{"compound": "amorphous HfO2 with 6.7 OH per nm²", "system": "recoil ejection of OH from the surface, kick along the outward normal to the group OH as a whole, which has 2 O-Hf bonds to the surface and whose O lies 1.41 Å below the highest atom, 1.19 nm² cell at 0 K, one trajectory after a recoil of 8.147 eV", "method": "r2SCAN molecular dynamics", "remark": "a learned potential made the glass", "maximum substrate atom displacement at the moment of OH escape [Å]": 0.89}